Relaxed structures from a DFT study of Fe on In's site at the P core of the 90° Shockley partial in InP (F-43m)

They can include metastable forms and reference structures, such as a clean host or a free molecule. Learned potentials proposed many of the starting structures, and made any amorphous part.

The defect in the dipole's cell (FeIn287P288, net moment 5 μB), relaxed in r2SCAN:
576
Lattice="20.4103 -20.5032 0.021 22.9027 20.5032 -0.0398 0 0 16.707" pbc="T T T"
P 11.416 -10.683 0.022
P 21.139 -7.264 0.002
P 28.312 -7.255 0.002
In 8.952 -6.381 0.016
In 23.55 -6.398 0
In 30.713 -6.408 0.022
P 37.681 -3.92 -0.005
P 8.854 -3.821 0.016
P 23.7 -3.837 -0.005
P 30.805 -3.847 0.006
In 3.963 -2.985 0.005
In 18.931 -2.991 -0.002
P 19.357 -0.455 -0.006
In 8.179 0.419 0.045
P 36.868 2.929 -0.015
P 22.071 2.989 -0.01
In 17.377 3.903 -0.005
In 24.493 3.863 -0.012
P 31.887 6.33 0.034
P 17.438 6.444 0.005
P 24.599 6.419 -0.005
In 34.304 7.23 -0.014
In 19.832 7.284 -0.004
In 27.024 7.26 0
P 12.648 9.797 -0.013
P 19.84 9.834 0.004
P 27.053 9.823 -0.006
In 15.041 10.638 0.034
In 22.236 10.694 -0.009
In 29.475 10.673 0.008
P 29.441 13.24 -0.014
P 22.181 13.251 -0.015
In 17.385 14.041 -0.005
In 24.586 14.103 -0.021
P 3.546 -0.443 0.056
In 31.896 3.734 0.068
P 15.002 13.181 0.089
In 14.553 0.601 0.187
In 33.202 -2.993 0.251
P 33.953 -0.518 0.743
In 12.034 0.603 1.485
P 35.985 -0.615 1.735
P 12.75 -3.729 1.935
In 12.671 -6.314 2.032
P 30.05 -0.495 2.005
In 25.397 0.444 1.99
In 40.826 0.441 2.02
P 11.424 3.046 2.017
In 6.752 3.901 2.034
In 9.063 7.292 2.031
In 23.218 17.511 2.046
P 22.836 20.058 2.037
P 17.619 -17.511 2.083
In 20.027 -16.653 2.091
P 19.91 -14.097 2.091
P 27.083 -14.058 2.069
In 15.023 -13.278 2.097
In 22.314 -13.242 2.09
P 15.036 -10.694 2.094
P 22.286 -10.685 2.088
P 29.45 -10.673 2.078
In 31.86 -9.886 2.088
In 10.215 -9.781 2.114
In 17.461 -9.831 2.095
In 24.685 -9.819 2.088
P 31.846 -7.351 2.092
P 17.519 -7.262 2.1
P 24.724 -7.265 2.086
P 10.231 -7.189 2.102
In 19.946 -6.408 2.093
In 27.124 -6.417 2.084
P 27.233 -3.861 2.074
P 5.222 -3.823 2.105
P 20.102 -3.846 2.097
In 36.502 -3.116 2.097
In 22.53 -2.969 2.08
In 29.633 -3.033 2.085
In 7.643 -2.929 2.14
In 15.275 -2.944 2.061
P 15.882 -0.446 2.12
P 22.948 -0.428 2.059
In 4.777 0.432 2.129
In 18.267 0.433 2.103
P 4.393 2.977 2.071
P 18.502 2.986 2.084
P 25.709 2.992 2.064
In 35.533 3.701 2.072
In 28.171 3.817 2.069
In 20.901 3.856 2.083
In 13.786 3.952 2.054
P 35.506 6.306 2.067
P 21.004 6.412 2.086
P 28.244 6.387 2.082
P 13.84 6.482 2.084
In 30.685 7.216 2.125
In 16.246 7.271 2.095
In 23.407 7.279 2.085
P 16.244 9.814 2.116
P 23.436 9.838 2.082
P 30.707 9.805 2.094
In 18.635 10.67 2.093
In 25.848 10.694 2.082
P 18.581 13.219 2.091
P 25.811 13.256 2.071
In 20.966 14.091 2.074
In 28.227 14.117 2.076
P 20.833 16.646 2.052
In 34.22 -6.502 2.213
P 33.028 2.874 2.245
P 7.237 -0.386 2.254
P 34.148 -3.966 2.381
In 32.394 0.373 2.576
P 12.32 -0.43 3.876
In 28.843 0.428 4.038
In 37.068 0.417 3.967
In 11.634 -2.904 4.092
P 26.451 -0.438 4.132
P 39.562 -0.435 4.054
In 1.127 0.432 4.146
P 14.924 2.98 4.124
P 36.845 2.964 4.147
P 7.881 3.106 4.144
In 39.281 3.829 4.127
In 10.267 3.954 4.117
P 10.257 6.49 4.122
P 24.435 16.648 4.139
In 19.63 17.53 4.129
P 21.226 -17.52 4.179
In 23.622 -16.658 4.181
P 16.274 -14.111 4.179
P 23.505 -14.105 4.179
In 18.692 -13.252 4.178
In 25.897 -13.246 4.173
P 11.421 -10.69 4.195
P 18.677 -10.69 4.178
P 25.855 -10.697 4.175
In 28.251 -9.865 4.17
In 13.833 -9.779 4.173
In 21.09 -9.833 4.177
P 21.142 -7.273 4.176
P 28.25 -7.326 4.175
P 13.862 -7.191 4.153
In 30.663 -6.583 4.187
In 16.312 -6.373 4.183
In 23.548 -6.403 4.172
In 9.029 -6.257 4.194
P 30.644 -4.063 4.164
P 37.695 -3.897 4.196
P 16.432 -3.806 4.191
P 23.692 -3.846 4.168
P 9.063 -3.645 4.197
In 3.936 -2.996 4.182
In 18.902 -2.971 4.179
In 26.1 -2.984 4.161
P 3.54 -0.451 4.173
P 19.351 -0.435 4.228
In 14.719 0.414 4.204
In 21.791 0.437 4.174
P 29.356 2.948 4.186
P 22.085 2.987 4.166
In 17.315 3.84 4.165
In 24.508 3.854 4.156
P 31.881 6.338 4.244
P 17.408 6.396 4.182
P 24.616 6.418 4.166
In 34.31 7.222 4.162
In 12.654 7.302 4.17
In 19.805 7.254 4.173
In 27.039 7.274 4.166
P 12.64 9.837 4.175
P 19.827 9.809 4.176
P 27.079 9.845 4.165
In 15.048 10.633 4.208
In 22.223 10.679 4.17
In 29.505 10.718 4.173
P 22.172 13.236 4.161
P 29.508 13.303 4.158
In 17.389 14.054 4.185
In 24.574 14.092 4.156
In 31.857 3.753 4.329
P 15.019 13.17 4.255
In 8.348 0.593 4.373
In 32.932 -3.113 4.48
P 32.264 -0.628 5.105
In 10.865 0.598 5.673
P 30.19 -0.628 5.947
P 36.131 -0.499 6.136
In 40.814 0.431 6.143
In 29.593 -3.12 6.24
P 11.431 3.047 6.18
In 28.135 3.85 6.249
In 13.822 3.873 6.223
P 13.834 6.424 6.241
In 9.065 7.285 6.223
P 25.802 13.241 6.242
In 20.968 14.096 6.247
In 28.218 14.096 6.24
P 20.83 16.654 6.222
In 23.217 17.521 6.225
P 22.851 20.071 6.192
P 17.598 -17.519 6.261
In 20.014 -16.664 6.266
P 19.901 -14.105 6.27
P 27.083 -14.063 6.275
In 22.307 -13.251 6.269
In 15.069 -13.232 6.269
P 15.053 -10.662 6.258
P 22.278 -10.692 6.269
P 29.45 -10.675 6.262
In 31.854 -9.867 6.29
In 10.218 -9.782 6.283
In 17.478 -9.82 6.265
In 24.676 -9.828 6.261
P 17.531 -7.258 6.258
P 24.71 -7.275 6.265
P 31.845 -7.331 6.3
P 10.232 -7.19 6.279
In 19.956 -6.406 6.262
In 27.113 -6.445 6.266
In 12.671 -6.314 6.265
P 27.197 -3.892 6.262
P 5.202 -3.85 6.261
P 20.108 -3.849 6.257
P 12.741 -3.724 6.271
In 22.535 -2.977 6.259
In 36.504 -3.045 6.273
In 7.615 -2.941 6.263
In 15.248 -2.924 6.302
P 7.013 -0.443 6.315
P 22.951 -0.437 6.263
In 4.631 0.431 6.289
In 18.126 0.434 6.308
In 25.366 0.458 6.25
P 4.383 2.985 6.255
P 18.483 2.978 6.256
P 25.69 3.003 6.257
In 20.893 3.843 6.251
In 35.637 3.832 6.279
In 6.753 3.893 6.26
P 20.999 6.402 6.259
P 28.233 6.411 6.265
P 35.555 6.396 6.255
In 16.23 7.259 6.27
In 23.406 7.267 6.252
In 30.669 7.252 6.308
P 16.237 9.806 6.295
P 23.433 9.827 6.256
P 30.702 9.83 6.271
In 18.633 10.654 6.265
In 25.846 10.679 6.252
P 18.589 13.204 6.263
In 34.237 -6.518 6.367
P 15.658 -0.383 6.419
P 33.218 2.931 6.437
P 34.186 -3.979 6.484
In 33.844 0.451 6.822
P 10.57 -0.448 8.05
In 29.155 0.431 8.203
In 37.357 0.4 8.177
In 25.892 -13.2 8.349
In 28.277 -9.813 8.348
P 13.895 -7.236 8.33
P 16.484 -3.846 8.348
In 26.112 -2.957 8.346
In 11.274 -2.925 8.264
P 19.358 -0.454 8.349
P 39.748 -0.454 8.28
P 26.655 -0.431 8.264
In 21.77 0.441 8.334
P 7.932 2.986 8.325
P 22.071 2.989 8.345
P 29.395 2.974 8.316
P 14.992 3.11 8.338
In 39.287 3.846 8.327
In 10.289 3.906 8.28
In 17.376 3.904 8.347
In 24.493 3.864 8.344
P 10.254 6.448 8.304
P 24.599 6.419 8.348
In 12.655 7.26 8.329
In 19.832 7.285 8.349
P 12.647 9.798 8.342
P 27.053 9.824 8.348
In 22.236 10.694 8.344
P 29.441 13.24 8.339
P 22.181 13.252 8.337
In 17.39 14.031 8.349
In 24.585 14.103 8.332
P 24.454 16.661 8.313
In 19.635 17.493 8.321
P 21.218 -17.522 8.357
In 23.612 -16.657 8.362
P 16.279 -14.096 8.363
P 23.51 -14.099 8.358
In 18.697 -13.242 8.362
P 11.418 -10.678 8.377
P 18.675 -10.679 8.359
P 25.874 -10.652 8.351
In 13.842 -9.811 8.354
In 21.089 -9.824 8.357
P 21.14 -7.263 8.357
P 28.306 -7.261 8.356
In 8.952 -6.381 8.37
In 16.336 -6.403 8.352
In 23.551 -6.397 8.355
In 30.706 -6.421 8.378
P 30.785 -3.859 8.366
P 37.69 -3.928 8.351
P 8.854 -3.82 8.369
P 23.701 -3.836 8.351
In 3.962 -2.985 8.358
In 18.933 -2.991 8.353
P 3.544 -0.443 8.411
In 1.108 0.427 8.353
In 8.178 0.418 8.396
P 36.876 2.933 8.351
P 31.885 6.349 8.395
P 17.437 6.446 8.356
In 34.309 7.237 8.352
In 27.023 7.262 8.355
P 19.839 9.835 8.356
In 15.041 10.638 8.387
In 29.475 10.674 8.362
P 15.003 13.183 8.443
In 14.552 0.601 8.541
In 31.878 3.765 8.482
In 33.19 -3.077 8.648
P 33.93 -0.609 9.265
In 12.033 0.603 9.836
P 36.004 -0.627 10.102
P 12.75 -3.728 10.288
P 17.62 -17.51 10.447
In 20.028 -16.652 10.449
P 19.91 -14.097 10.447
P 27.083 -14.059 10.423
In 22.315 -13.241 10.445
P 15.036 -10.694 10.449
P 22.286 -10.684 10.443
P 29.45 -10.673 10.432
In 31.859 -9.886 10.444
In 17.462 -9.831 10.45
In 24.685 -9.819 10.443
P 31.846 -7.352 10.449
P 24.725 -7.264 10.441
In 19.947 -6.408 10.447
In 27.126 -6.416 10.441
In 12.671 -6.313 10.387
P 27.236 -3.86 10.432
In 22.531 -2.969 10.436
In 15.275 -2.943 10.415
P 30.081 -0.495 10.372
P 22.953 -0.428 10.414
In 25.403 0.444 10.351
In 40.835 0.443 10.402
P 4.393 2.977 10.425
P 11.423 3.046 10.37
P 18.502 2.987 10.436
P 25.712 2.992 10.419
In 35.539 3.699 10.448
In 28.174 3.818 10.435
In 6.752 3.9 10.387
In 20.9 3.857 10.436
In 13.786 3.952 10.406
P 35.507 6.305 10.428
P 21.003 6.413 10.439
P 28.243 6.388 10.437
P 13.84 6.481 10.437
In 9.063 7.291 10.385
In 16.247 7.27 10.447
In 23.406 7.28 10.439
P 23.435 9.839 10.436
In 18.635 10.668 10.447
In 25.847 10.694 10.435
P 18.583 13.218 10.449
P 25.81 13.257 10.424
In 20.968 14.088 10.429
In 28.227 14.118 10.43
P 20.836 16.643 10.412
In 23.221 17.51 10.402
P 22.843 20.058 10.399
In 15.025 -13.278 10.455
In 10.216 -9.779 10.471
P 17.519 -7.262 10.454
P 10.231 -7.188 10.456
P 5.221 -3.822 10.458
P 20.103 -3.846 10.452
In 36.511 -3.139 10.457
In 29.635 -3.028 10.457
In 7.643 -2.93 10.493
P 15.881 -0.446 10.474
In 4.777 0.432 10.482
In 18.266 0.434 10.457
In 30.682 7.224 10.491
P 16.245 9.812 10.468
P 30.706 9.81 10.451
In 34.225 -6.521 10.581
P 7.238 -0.386 10.606
P 33.035 2.871 10.62
P 34.16 -3.988 10.776
In 32.392 0.388 11.086
P 12.316 -0.43 12.229
In 11.633 -2.904 12.446
P 39.547 -0.441 12.417
In 28.861 0.426 12.406
In 37.035 0.391 12.407
P 21.229 -17.52 12.535
In 23.624 -16.656 12.536
P 16.271 -14.116 12.536
P 23.507 -14.103 12.533
In 18.688 -13.255 12.534
In 25.899 -13.243 12.527
P 11.421 -10.692 12.55
P 18.676 -10.693 12.532
P 25.858 -10.693 12.529
In 28.255 -9.858 12.525
In 13.832 -9.781 12.529
In 21.089 -9.834 12.531
P 21.143 -7.274 12.53
P 28.259 -7.318 12.53
P 13.862 -7.192 12.507
In 30.672 -6.565 12.544
In 16.312 -6.374 12.537
In 23.549 -6.402 12.527
In 9.029 -6.256 12.547
P 30.668 -4.044 12.526
P 16.431 -3.806 12.545
P 23.693 -3.846 12.522
In 3.937 -2.997 12.537
In 18.901 -2.971 12.532
In 26.102 -2.982 12.519
P 3.546 -0.451 12.529
P 26.464 -0.438 12.489
In 1.133 0.433 12.506
In 21.79 0.437 12.527
P 29.37 2.949 12.541
P 36.841 2.947 12.515
P 14.923 2.98 12.477
P 22.084 2.988 12.519
P 7.882 3.106 12.497
In 17.315 3.84 12.519
In 39.27 3.823 12.489
In 24.507 3.855 12.51
In 10.268 3.954 12.469
P 17.407 6.395 12.535
P 24.615 6.418 12.519
P 10.257 6.489 12.475
In 34.308 7.218 12.526
In 12.654 7.3 12.524
In 19.805 7.255 12.527
In 27.038 7.274 12.522
P 12.641 9.834 12.529
P 19.826 9.809 12.531
P 27.079 9.846 12.519
In 22.223 10.679 12.525
In 29.503 10.72 12.53
P 22.173 13.236 12.517
P 29.507 13.306 12.512
In 17.39 14.056 12.544
In 24.574 14.091 12.511
P 24.437 16.647 12.495
In 19.631 17.528 12.488
P 37.698 -3.898 12.563
P 9.062 -3.645 12.551
P 19.351 -0.435 12.581
In 14.716 0.415 12.557
P 31.88 6.334 12.599
In 15.051 10.623 12.565
P 15.026 13.157 12.618
In 8.348 0.593 12.724
In 31.885 3.746 12.735
In 32.945 -3.055 12.866
P 32.358 -0.567 13.593
In 10.867 0.599 14.031
P 30.224 -0.615 14.31
P 35.942 -0.5 14.499
In 40.808 0.427 14.501
P 11.431 3.048 14.534
P 22.849 20.071 14.546
P 17.6 -17.521 14.616
In 20.012 -16.664 14.62
P 19.901 -14.105 14.624
P 27.083 -14.063 14.628
In 15.048 -13.252 14.623
In 22.307 -13.25 14.623
P 15.047 -10.676 14.611
P 22.28 -10.691 14.622
P 29.45 -10.675 14.616
In 31.853 -9.867 14.643
In 10.217 -9.782 14.636
In 17.471 -9.827 14.618
In 24.678 -9.825 14.615
P 17.528 -7.263 14.611
P 24.715 -7.272 14.618
P 10.231 -7.191 14.633
In 19.953 -6.409 14.616
In 27.118 -6.438 14.62
In 12.67 -6.315 14.619
P 20.106 -3.851 14.61
P 27.207 -3.886 14.616
P 5.204 -3.849 14.616
P 12.741 -3.725 14.624
In 29.604 -3.102 14.597
In 22.532 -2.978 14.612
In 36.5 -2.999 14.628
In 7.617 -2.943 14.618
P 22.949 -0.438 14.614
In 4.636 0.433 14.643
In 25.365 0.457 14.602
P 4.385 2.986 14.609
P 18.482 2.978 14.61
P 25.689 3.002 14.608
In 20.892 3.843 14.604
In 28.137 3.846 14.6
In 35.564 3.768 14.633
In 6.755 3.894 14.614
In 13.822 3.872 14.577
P 13.834 6.423 14.595
P 20.999 6.402 14.613
P 28.234 6.409 14.617
P 35.541 6.356 14.608
In 9.065 7.286 14.577
In 16.231 7.255 14.625
In 23.405 7.267 14.606
P 23.433 9.827 14.61
P 30.701 9.829 14.625
In 18.633 10.655 14.62
In 25.846 10.679 14.607
P 18.59 13.204 14.621
P 25.802 13.241 14.597
In 20.968 14.097 14.602
In 28.218 14.096 14.594
P 20.831 16.654 14.58
In 23.217 17.521 14.58
P 31.845 -7.333 14.654
In 34.236 -6.517 14.72
In 15.248 -2.924 14.656
P 7.018 -0.443 14.669
In 18.125 0.434 14.66
In 30.672 7.25 14.663
P 16.24 9.801 14.652
P 34.198 -3.989 14.837
P 15.656 -0.383 14.772
P 33.194 2.764 14.78
Fe 33.852 0.449 15.196
P 10.57 -0.448 16.407
In 29.157 0.43 16.528
In 37.291 0.386 16.481
In 11.274 -2.926 16.618
P 39.708 -0.452 16.617
P 26.651 -0.429 16.615
In 10.289 3.906 16.635
P 21.22 -17.522 16.709
In 23.613 -16.656 16.715
P 16.275 -14.099 16.714
P 23.512 -14.097 16.711
In 18.692 -13.244 16.713
In 25.894 -13.198 16.702
P 18.674 -10.681 16.712
P 25.877 -10.65 16.704
In 13.84 -9.814 16.705
In 21.088 -9.825 16.709
In 28.28 -9.808 16.701
P 13.894 -7.239 16.683
In 16.334 -6.405 16.705
P 16.483 -3.847 16.701
In 26.11 -2.954 16.695
In 1.11 0.427 16.703
In 21.768 0.441 16.685
P 7.933 2.986 16.68
P 29.394 2.973 16.666
P 14.992 3.11 16.692
In 39.273 3.841 16.673
P 10.254 6.448 16.658
In 12.656 7.26 16.683
P 24.455 16.66 16.667
In 19.624 17.501 16.671
